First-principles data

PbSnS2 (Pmmn) was studied in r²SCAN (remark: doubtful: it includes the strain energy of another functional's geometry), where its formation energy equals -0.53 eV per atom.